a-In$_2$O$_3$, O atom (neighbours In at 2.07 Å (which has 5 O), In at 2.12 Å (6 O), In at 2.20 Å (5 O); 2.66 Å from the defect) at interstitial H (charge -1; as H on metal; nearest metals In at 1.8 Å, In at 2.0 Å, In at 2.9 Å, In at 3.1 Å and In at 3.1 Å) by r²SCAN (remark: not checked against measurements; a learned potential made the glass; usually not the lowest form at this charge; includes a lasting rearrangement of the glass; without the cell's charged background, about 0.2 eV higher per unit of positive charge; with the core hole its sign may differ) → initial-state contribution to the O 1s binding energy shift from the average over O atoms in the defect-free film -0.36 eV, initial-state chemical shift of the O 1s XPS binding energy from the same atom's defect-free value -0.48 eV
orthorhombic Hf$_{0.5}$Zr$_{0.5}$O$_2$ capacitor with TiN(111) electrodes, F on O's site (1.1 Å outside the electrode's outer plane that the polarization points towards; nearest its centre are F at 0.0 Å, Zr at 2.2 Å and Ti at 2.2 Å) in a stack by PBEsol on r2SCAN geometries (remark: atoms' shifts narrowly missed their lab check; one small model of the interface; includes a wider rearrangement of the stack; atoms move off their sites; the stack's own moments are left out) → defect-induced initial-state ΔE$_B$(Zr 3d) for one atom at a distance of 2.2 Å from the defect center 0.19 eV, initial-state contribution to the defect-induced Ti 2p binding-energy shift ΔE$_B$ of an individual atom 2.2 Å from the defect center (algebraically 3rd highest of 3 distinct shifts at that distance) -0.42 eV, defect-induced initial-state Ti 2p binding-energy shift for one atom 2.2 Å from the defect center (2nd highest value among 3 site types at that distance) -0.19 eV, defect-induced initial-state Ti 2p binding-energy shift for one atom 2.2 Å from the defect center (highest value among 3 site types at that distance) -0.08 eV, defect-induced initial-state ΔE$_B$(O 1s) for one atom at a distance of 2.6 Å from the defect center -0.01 eV, defect-induced initial-state ΔE$_B$(O 1s) for one atom at a distance of 2.7 Å from the defect center 0.01 eV